Hf3C2As [P63/mmc]
functional: r2SCAN meta-GGA
volume per atom: 14.7 Å³/atom

Sc3Sn5 [Fddd, No. 70]
functional: r2SCAN meta-GGA
electronic density of states N(EF) with SO coupling: 0.45 per eV per atom

Ba2CuAuN [P21/m, No. 11]
functional: HSE06 hybrid DFT
calculated E_gap: 0.00 eV

BaSr2Zn3 [P4/mmm, No. 123]
functional: r2SCAN meta-GGA
CIE 1976 lightness: 82
a* (CIELAB colour): 1
CIELAB b*: -2
C* (CIELAB color): 2

C10H18O3 [P-1, No. 2]
functional: r2SCAN+rVV10
shortest H–O bond length: 0.98 Å
shortest C–H bond length: 1.09 Å
shortest C–O bond length: 1.23 Å
minimum C–C interatomic distance: 1.50 Å

Na4Zn2GeSi [Amm2, No. 38]
functional: r2SCAN meta-GGA
ħω_p: 0.69 eV
square root of the mean-square Fermi velocity: 2.67 ×10⁵ m/s
ρ·λ: 291 ×10⁻¹⁶ Ω m²
ħω_p,min: 0.43 eV
maximum plasma frequency: 0.91 eV
electrical resistivity times electron mean free path (ρ·λ) for transport along the best axis: 179 ×10⁻¹⁶ Ω m²

Na2SrMnCl6 [R3, No. 146]
functional: r2SCAN+U+rVV10
average electron effective mass: 13.00 m₀

RbK2UTe4 [P2/m, No. 10]
functional: r2SCAN+rVV10
average electron effective mass: 3.50 m₀

K2MgSi3O8 [P1]
functional: r2SCAN meta-GGA
calculated minimum vertical gap between the valence and conduction bands: 5.24 eV

La2Au4Al3Sn [P-4m2, No. 115]
functional: r2SCAN meta-GGA
average QTAIM atomic volume of La: 22.6 Å3
average QTAIM atomic volume of Au: 29.9 Å3
average QTAIM atomic volume of Al: 9.8 Å3
average QTAIM atomic volume of Sn: 22.0 Å3

TiVN [P21/c, No. 14]
functional: r2SCAN meta-GGA
volume per atom: 11.2 Å³/atom

Y4InC2S [P-6m2]
functional: r2SCAN meta-GGA
EFG Vzz (In): -35.2 ×10²¹ V/m²
EFG asymmetry parameter η at the In site: 0.00
In quadrupolar coupling constant CQ (absolute value): 657 MHz
highest nuclear quadrupole resonance frequency of indium: 110 MHz
EFG Vzz (C): 0.45 ×10²¹ V/m²
EFG asymmetry parameter η at the C site: 0.00

C22H22CuN8O4 [P-1]
functional: r2SCAN+rVV10
mean combined spin moment of each Cu atom and the polarization it induces: 1 μB

In6IrCl10 [P-1, No. 2]
functional: r2SCAN+rVV10
average In Bader charge: 1.21 e
average Ir Bader charge: -1.18 e
average Cl Bader charge: -0.61 e

Zr2Rh2Ge [C2/c, No. 15]
functional: r2SCAN meta-GGA
EFG Vzz (Ge): 4.80 ×10²¹ V/m²
EFG asymmetry parameter η at the Ge site: 0.06
Ge quadrupolar coupling constant CQ (absolute value): 22.8 MHz
highest nuclear quadrupole resonance frequency of germanium: 3.79 MHz

strontium cobalt tungstate (Sr2CoWO6) [P-1, No. 2]
functional: HSE06 hybrid DFT
calculated E_gap: 3.19 eV

Cu3V4S8 [Cm, No. 8]
functional: r2SCAN meta-GGA
imaginary part of the interband dielectric function at 0.5 eV: 17
imaginary part of the interband dielectric function at 0.75 eV: 12
imaginary part of the interband dielectric function at 1 eV: 11
imaginary part of the interband dielectric function at 1.25 eV: 7.8
imaginary part of the interband dielectric function at 1.5 eV: 7.5
imaginary part of the interband dielectric function at 2 eV: 9.0

Li6PaO6 [R-3m]
functional: r2SCAN meta-GGA
local magnetic moment on Pa: 0.08 μB
local magnetic moment on O: 0.14 μB

Tl3SrMn2Cl9 [P-3m1, No. 164]
functional: r2SCAN+U+rVV10
average QTAIM atomic volume of Tl: 34.1 Å3
average QTAIM atomic volume of Sr: 18.1 Å3
average QTAIM atomic volume of Mn: 10.8 Å3
average QTAIM atomic volume of Cl: 30.8 Å3

ZrRhB4 [Pbam, No. 55]
functional: r2SCAN meta-GGA
minimum B–B interatomic distance: 1.69 Å
shortest Rh–B bond length: 2.21 Å
shortest Zr–B bond length: 2.55 Å

tricalcium uranate (Ca3UO6) [P21/c, No. 14]
functional: r2SCAN meta-GGA
shortest U–O bond length: 2.06 Å
shortest Ca–O bond length: 2.28 Å

Mn2Ti3V(PO4)6 [P1, No. 1]
functional: r2SCAN+U
elastic shear modulus: 57.0 GPa
E-modulus: 150 GPa
Poisson's ratio σ: 0.32
theoretical density: 3.25 g/cm³
bulk modulus −V(∂P/∂V): 136 GPa
universal anisotropy index A^U: 0.17

Y2ScRuGa3Ge2 [Amm2, No. 38]
functional: r2SCAN meta-GGA
n(Y 4d) per atom summed over filled states: 2.1
normalized first moment of the occupied Y 4d projected density of states about EF: -2.65 eV
n(Sc 3d) per atom summed over filled states: 1.7
normalized first moment of the occupied Sc 3d projected density of states about EF: -2.00 eV
n(Ru 4d) per atom summed over filled states: 7.5
normalized first moment of the occupied Ru 4d projected density of states about EF: -1.94 eV

Sc11Co4Al9 [Cmmm, No. 65]
functional: r2SCAN meta-GGA
average QTAIM atomic volume of Sc: 11.9 Å3
average QTAIM atomic volume of Co: 21.1 Å3
average QTAIM atomic volume of Al: 23.8 Å3

Li2RaSe2 [I4/mmm, No. 139]
functional: r2SCAN meta-GGA
shortest Li–Se bond length: 2.58 Å
shortest Ra–Se bond length: 3.54 Å

CsRbCdBr4 [Ama2, No. 40]
functional: r2SCAN+rVV10
volume per atom: 38.6 Å³/atom

V2OF4 [C2/c, No. 15]
functional: r2SCAN+U
shortest V–O bond length: 1.76 Å
shortest V–F bond length: 1.96 Å

Ba2Pd3Ga4Sn [P-4m2, No. 115]
functional: r2SCAN meta-GGA
average Ba Bader charge: 1.24 e
average Pd Bader charge: -0.86 e
average Ga Bader charge: 0.07 e
average Sn Bader charge: -0.19 e

La4Al2O9 [P21/c]
functional: r2SCAN meta-GGA
shortest Al–O bond length: 1.74 Å
shortest La–O bond length: 2.33 Å

HfRuSn [Pnma, No. 62]
functional: r2SCAN meta-GGA
n(Hf 5d) per atom summed over filled states: 2.9
normalized first moment of the occupied Hf 5d projected density of states about EF: -2.59 eV
n(Ru 4d) per atom summed over filled states: 7.5
normalized first moment of the occupied Ru 4d projected density of states about EF: -2.52 eV
n(Sn 5s) per atom summed over filled states: 1.3
normalized first moment of the occupied Sn 5s projected density of states about EF: -8.51 eV

CsNbMoO6 [P3, No. 143]
functional: r2SCAN meta-GGA
calculated E_gap: 3.47 eV

ScTaFeRu [P4mm, No. 99]
functional: r2SCAN meta-GGA
n(Ru 4d) per atom summed over filled states: 7.4
normalized first moment of the occupied Ru 4d projected density of states about EF: -2.74 eV